- an isolated pair of neutral Na and Cu atoms, lowest electronic state found: scalar-relativistic r2SCAN HOMO level at 0.45 Å separation -4.18 eV, HOMO level at 0.5 Å separation -3.85 eV, HOMO level at 0.6 Å separation -3.69 eV, HOMO level at 0.7 Å separation -3.51 eV, HOMO level at 0.8 Å separation -3.30 eV, HOMO level at 0.9 Å separation -3.35 eV
- B + C system (two neutral atoms in free space), lowest electronic state found: scalar-relativistic r2SCAN HOMO level at 1.2 Å separation -6.51 eV
- H + Pt system (two neutral atoms in free space), lowest electronic state found: scalar-relativistic r2SCAN HOMO level at 0.3 Å separation -6.13 eV, HOMO level at 0.35 Å separation -5.95 eV, HOMO level at 0.4 Å separation -5.75 eV, HOMO level at 0.45 Å separation -5.59 eV, HOMO level at 0.5 Å separation -5.45 eV, HOMO level at 0.6 Å separation -5.28 eV
- an isolated pair of neutral Sr and Sn atoms, lowest electronic state found: scalar-relativistic r2SCAN HOMO level at 1.3 Å separation -3.69 eV, HOMO level at 1.4 Å separation -3.61 eV, HOMO level at 1.5 Å separation -3.53 eV, HOMO level at 1.6 Å separation -3.45 eV, HOMO level at 1.8 Å separation -3.27 eV, HOMO level at 2 Å separation -3.09 eV